Task: estimate the HSE06@PBE result for HfMoO5 [C2/m] (under uniaxial strain of -2.4% in the [100] direction).
Answer: theoretical bandgap 3.76 eV

Task: estimate the PBE result for MgAl2As2 [R-3m].
Answer: theoretical bandgap 0.00 eV